DFT results

| formula | case | method | remark | adsorption energy relative to the isolated gas-phase atom (positive = exothermic) [eV] |
|---|---|---|---|---|
| single Fe adatom on bare C54-TiSi2(001) | reactive adsorption included | RPBE | the same calculation in r2SCAN+rVV10 missed its lab check; may include a change of the surface itself; it reacts with the surface, and a lower structure may well be missing; the thin slab distorts; the surface is metastable, as it has a lower form | 4.43 |
| a single Zn adatom on bare MgO(100) | unreacted with the surface | rev-vdW-DF2 | the same calculation in r2SCAN+rVV10 missed its lab check | 0.16 |
| single Sn adatom on 1L-MoTe₂ | unreacted adsorbed state | PBEsol | the same calculation in r2SCAN+rVV10 missed its lab check; the program warned about an electronic state | 1.27 |